DFT results

We ran r2SCAN+rVV10 on Sr3P2O (P4/mbm) and found that its E_f is -1.83 eV atom⁻¹. We ran r2SCAN+rVV10 on Ca7Cd4As4Te5 (R-3m) and found that its E_f is -1.33 eV atom⁻¹. We ran HSE06 on K3AgMg4(AsO4)2(PO4)2·4H2O (P1) and found that its E_f is -1.85 eV atom⁻¹. We ran HSE06+D3 on WS2 (P6_3/mmc) and found that its E_f is -0.91 eV atom⁻¹. In experiments on WS2 (P63/mmc), the formation enthalpy is -62 kcal/mol (298 K).